r²SCAN run on CaNd3Ru4O12 (Pm), (30-1) surface finished: surface energy = 1.54 J/m2
r²SCAN run on YB(0001) slab (R-3m) (remark: on (0001), nearest to Y) finished: barrier to splitting gaseous H2 in r2SCAN = 0.11 eV, transition-state energy for splitting H2 in r2SCAN = 0.11 eV
r²SCAN run on TiMnP (Pnma) finished: density = 5.73 g/cm³, energy above competing phases = -90 meV/atom, cohesive energy = 4.83 eV/atom, states at Fermi level = 0.21 per eV per atom
r2SCANh run on ZnCu23As7PoS32 (Cm) finished: calculated band gap = 0.83 eV
r²SCAN run on PtRu (R-3m) finished: volume = 14.4 Å³/atom
RPBE run on Au3PdMo4C2(0001) slab (P-3m1), slab: large finished: adsorption energy of H by RPBE = 0.20 eV, adsorption energy of CO by RPBE = -0.62 eV, adsorption energy of H less that of CO by RPBE = 0.83 eV
r²SCAN run on Ag4Pd5Y (Cmmm) finished: magnetic moment = 0.00 μB/atom
r2SCAN+rVV10 run on Hf4Sc2SrS12 (P-31m), element: S finished: energy of a vacancy of S in a face = 4.44 eV